Computed values

Compound	Space group	Method	Remark	Calculated SOC-corrected band gap [eV]	experiment
La3RuAu2	Cmmm	r²SCAN	-	0.00	-
K4NdAc3S8	R-3m	HSE06	4f levels left out	3.45	-
Na4ZnPd3O8	C2/m	HSE06	-	1.61	-
BaTeSe3	P21/c	HSE06	-	0.00	-
copper indium disulfide (CuInS2)	P3m1	HSE06	-	0.00	CuInS2 (chalcopyrite, I-42d): band gap = 1.55 eV (direct)
EuPaP2	R-3m	r²SCAN	-	0.00	-
CaNiSb	I41md	r²SCAN	-	0.00	-
Tl2MgCr3F12	R-3m	r2SCAN+U	-	0.00	-
SrThCu2Ge2	P-3m1	HSE06	-	0.00	-
CaUP2	R-3m	r²SCAN	-	0.00	-
Rb8I3BrCl4	R-3m	HSE06	-	4.68	-
Pd8In2Se	Immm	HSE06	-	0.00	-
Tl4Mg3MnF12	Im-3m	HSE06	-	4.75	-
ScIr2Si4	Pnma	r²SCAN	-	0.00	-
InRhSbO6	P-31c	r²SCAN	-	0.00	-
Ra2Am(BO3)2	C2/m	r²SCAN	-	0.00	-
FePtAl	Cmcm	r²SCAN	-	0.00	-
Mg2SbN	P63/mmc	HSE06	-	0.00	-
TiTaMn2Ir2Al2	P-4m2	r²SCAN	-	0.00	-
Sn3Ge2Te6	R-3m	HSE06	-	0.00	-
plutonium (Pu)	P21/m	r²SCAN	-	0.00	Pu (phase not stated): band gap = 0 eV (metallic, no gap)
Ba2Pd3PtSb4	P-4m2	r²SCAN	-	0.00	-
Ba2GeTeSe5	Cmc21	r2SCAN+rVV10	-	0.00	-
ScInTe2	R-3m	HSE06	-	0.00	-